Task: estimate the TM result for LuScO3 in Pnma.
Answer: calculated band gap 4.8 eV